DFT results

Formula	Symmetry	Case	Theory	Remark	Result
Sn8Au2Pd3Ni	Pm	-	hybrid DFT (HSE06)	-	volume per atom 21 Å³ per atom
NbHf2ScO8	I-4m2	fixed AlHf2NbO8 cell	DFT (PBEsol)	-	harmonic mean of the directional hole effective masses 2.873 m_e
Pd4In3	R-3	+2.25% uniaxial strain along [1-100]	PET-OMAD-S (machine-learned potential)	-	volume per atom 17 Å³ per atom
ZnHgCd2Te4	Pm	-	DFT (r2SCAN)	-	electron band mass 0.07 m_e
Cd4S2SeTe	P3m1	-	AM05	-	volume per atom 28 Å³ per atom
K2HgSiSSe3	Cm	-	DFT (LDA)	doubtful: it includes the strain energy of another functional's geometry	formation energy -0.7 eV atom⁻¹
CuNiPtFe	I-4m2	fixed FePtPdCu cell	DFT (PBEsol)	-	calculated bandgap 0.0 eV
CuSrSeF	P4/nmm	-	DFT (r2SCAN)	-	C33 87.07 GPa; C44 11.86 GPa; Poisson's ratio (Voigt–Reuss–Hill average) 0.358; longitudinal sound velocity v_l (polycrystalline) 4.096 km s⁻¹; isotropic aggregate V_S 1.924 km s⁻¹; Debye temperature derived from elastic moduli 245.2 K